Computed values

Crystal; Space group; Method; Volume per atom [Å^3/atom]
TaHfMn2O8; Cmmm; r²SCAN+U; 11.0
ScCeNaCl6; C2/c; r²SCAN+U; 27.6
Ru5NiY6; Cmmm; DFT (r2SCAN); 19.5
CePdIn2; Cmcm; DFT (r2SCAN); 23.3
WTiAs4; Cm; DFT (r2SCAN); 17.3
VPt2Au; P4/mmm; DFT (r2SCAN); 15.4
Y4Sb2AsS; P2/m; r²SCAN+rVV10; 26.0
ZnCoY3; P-1; DFT (r2SCAN); 24.1